Computed values

formula, symmetry, method, remark, fraction of the Fermi surface area on open sheets [%], relative Fermi surface area of closed hole-like pockets [%]
LaCu2Si2, I4/mmm, r²SCAN, not checked against measurements, 98, 3